According to optB88-vdW//rev-vdW-DF2, Mo(N(CH3)2)4 adsorbed on Mo(110) precovered with 9.1 O per nm² (surface cell area 1.75 nm²) (remark: the same calculation in rev-vdW-DF2 missed its lab check on clean surfaces; an adsorbed state may be short-lived) has a ΔE_ads relative to the clean surface (positive = weaker adsorption) of 0.56 eV.
According to optB88-vdW//rev-vdW-DF2, CH2CH2OH adsorbed on Ru(0001) precovered with 1.3 PhEt per nm² (1.59 nm² cell, PhEt: ethylbenzene) (remark: the same calculation in rev-vdW-DF2 missed its lab check on clean surfaces; the clean surface's cell may differ in width) has a ΔE_ads relative to the clean surface (positive = weaker adsorption) of 0.17 eV.